Al_{N} in AlN (charge +3, spin 1/2, about C1 symmetry, nucleus: Al with 3 N at 1.83 to 1.87 Å and 1 Al at 2.54 Å, 2.54 Å from the atom with the most spin) was studied in DFT-HSE06 (remark: this charge is never the stable one; the isotropic part lacks core polarization), where its principal ²⁷Al hyperfine coupling of smallest magnitude equals 88.0 MHz, its intermediate-magnitude principal value of the ²⁷Al hyperfine tensor equals 88.5 MHz and its aluminum-27 A-tensor principal value with the largest magnitude equals 124 MHz.

Oᵢ in sapphire (Al₂O₃) (charge -1, spin 1/2, about C2 symmetry, nucleus: Al with 6 O at 1.86 to 2.03 Å, 2.48 Å from the atom with the most spin, mean of 2 alike) was studied in DFT-HSE06 (remark: this charge is never the stable one; the isotropic part lacks core polarization), where its principal ²⁷Al hyperfine coupling of smallest magnitude equals -5.60 MHz, its intermediate-magnitude principal value of the ²⁷Al hyperfine tensor equals -7.83 MHz and its aluminum-27 A-tensor principal value with the largest magnitude equals -7.90 MHz.